DFT results

Crystal & System & Method & Remark & E_rel (reference: polar phase) [meV per 10-atom cell] \\
\hline
a CuInP2S6-type monolayer of CuInP2S6 & at +1% biaxial strain, in a form with no polar shift, on the polar form's lattice & HSE06 on r²SCAN+rVV10 geometries & not checked against measurements & 266.51 \\